Simulation summary

Cu2ZnSiTe2Se2 in C2, (101) surface / r2SCAN / surface energy γ 0.40 J m-2
Fe5Ni in Cmmm, (131) surface / r2SCAN / surface energy γ 2.42 J m-2
Cu2MgSiSeS3 in Pmn21 / r2SCAN / energy separation to the next conduction band at the CBM 0.56 eV / minimum VB1–VB2 splitting over states near the VBM 0.07 eV / lowest hole effective mass in any crystal direction 0.63 m_0 / m_h* along the heaviest direction 8.20 m_0 / magnitude of the exchange splitting of the valence band edge 0.00 eV / separation ΔE between the top valence band and the next lower band at the hole band edge 0.36 eV
beta-Rb2CO3 in Pnma / HSE06 / calculated energy band gap 5.05 eV
intermetallic Sr3Ni2Al9 in Immm, (011) surface, nonmagnetic calculation / r2SCAN+rVV10 (remark: perhaps lowered by a distortion) / surface energy γ 1.02 J m-2
MgCd7O8 (magnesium cadmium oxide) in P3m1 / r2SCAN / V/N 15.6 Å^3/atom
ThNi3B (thorium nickel boride) in Imma / r2SCAN+rVV10 / G-modulus 63 GPa / modulus of elasticity 167 GPa
intermetallic LaPd2Ga in Pna21 / r2SCAN / V/N 19.9 Å^3/atom
Ba2PaP3 (barium protactinium phosphide) in C2/m / r2SCAN / density ρ 5.51 g/cm^3 / decomposition energy ΔE_d (compound minus competing phases) -67 meV atom⁻¹ / cohesive energy E_c 4.81 eV/atom
intermetallic YTiNi in P4/nmm / r2SCAN / G-modulus 34 GPa / modulus of elasticity 91 GPa
Os3Pt in I4/mmm / r2SCAN / density ρ 22.26 g/cm^3 / decomposition energy ΔE_d (compound minus competing phases) 206 meV atom⁻¹ / cohesive energy E_c 7.30 eV/atom / Fermi-level density of states 0.86 per eV per atom
intermetallic Zr7Pt10 in Cmce / r2SCAN / V/N 18.1 Å^3/atom
intermetallic La11Rh4In9 in Cmmm / r2SCAN+rVV10 / density ρ 7.53 g/cm^3 / decomposition energy ΔE_d (compound minus competing phases) -29 meV atom⁻¹ / cohesive energy E_c 4.65 eV/atom / Fermi-level density of states 0.70 per eV per atom
Nb4Al2C in Fd-3m, (211) surface / r2SCAN / surface energy γ 2.32 J m-2
Sn2O3 in R-3, interstitial H / the study of a defect in DD-RSH-CAM (with r2SCAN+rVV10's lattice and size correction) / DD-RSH-CAM donor ionization energy 1.48 eV / E_A − E_VBM of the defect (DD-RSH-CAM) 2.49 eV / deepest defect level from the nearest band edge (DD-RSH-CAM) 1.48 eV / DD-RSH-CAM defect formation energy of the +1 hydrogen interstitial at the valence band edge (relative to gaseous H2) -0.62 eV
CaMo2O4 (calcium molybdenum oxide) in Fd-3m / r2SCAN+U+rVV10 / bulk modulus B 151 GPa
Sc2CO in R-3m / r2SCAN+rVV10 / G-modulus 131 GPa / modulus of elasticity 315 GPa
PbNb2O6 (lead niobium oxide) in C2/c / HSE06 / calculated energy band gap 4.07 eV
Nb3Sb2Te5 in I-43m / r2SCAN+rVV10 / bulk modulus B 102 GPa
HfPd2 in I4/mmm, neutral Pd vacancy / r2SCAN with the RPA's correction / RPA-corrected vacancy formation energy of the most electronegative element 2.28 eV
SrAlSiN3 in P21 / r2SCAN+U ΔSCF / Ce³⁺ Stokes shift 0.36 eV
intermetallic Fe5RhAl6 in P2/m / r2SCAN / highest magnetic moment on any atom 2.26 μ_B / net magnetization 0.51 T / magnitude of the spin polarization at the Fermi level 32 %
Zn16Nb7SbN24 in Pm / r2SCANh / net magnetization 0.00 μ_B/atom
chalcopyrite MgGeP2 / r2SCAN+rVV10 / area fraction of {001} facets in the Wulff shape 0.0 %
IrWO6 (iridium tungsten oxide) in P21/c / r2SCAN / density ρ 7.66 g/cm^3 / decomposition energy ΔE_d (compound minus competing phases) 113 meV atom⁻¹ / cohesive energy E_c 5.42 eV/atom / Fermi-level density of states 0.15 per eV per atom
Li2TaNbO6 in R3, Hf on Ta's site / r2SCAN, against HSE06's band edges / donor CTL below the CB minimum 4.13 eV / acceptor energy level E_A measured from the top of the valence band 1.03 eV / depth ΔE of the deepest defect level from the closer of E_c and E_v 1.03 eV / defect-related photoluminescence (PL) peak energy 2.70 eV / classical capture barrier height in the configuration coordinate diagram 1.34 eV
HgGa4As4S in R3m / HSE06 / calculated minimum vertical gap between the valence and conduction bands 1.03 eV / calculated E_g (with SOC) 0.92 eV / density ρ 5.75 g/cm^3 / decomposition energy ΔE_d (compound minus competing phases) 5 meV atom⁻¹
CuHg2AlSe4 (copper mercury aluminum selenide) in I-4, Cu interstitial / a hydrogen-like model (on r2SCAN's band mass) (remark: a hydrogen-like estimate) / donor CTL below the CB minimum 0.00 eV / depth ΔE of the deepest defect level from the closer of E_c and E_v 0.00 eV
TiTaTe4 (titanium tantalum telluride) in P-3m1 / r2SCAN+rVV10 / G-modulus 23 GPa / modulus of elasticity 55 GPa
SrCa3O4 (strontium calcium oxide) in Pm-3m / r2SCAN0 / E_form -3.10 eV/atom
Pd8AuBi2 in C2/m, (100) surface / r2SCAN / ΔE_O* (r2SCAN) 1.83 eV / r2SCAN-calculated adsorption energy E_ads for CO -1.73 eV / E_ads(O) − E_ads(CO) (r²SCAN) 3.56 eV
TaZn7Ge8As12P4 in P1 / HSEsol / V/N 21.7 Å^3/atom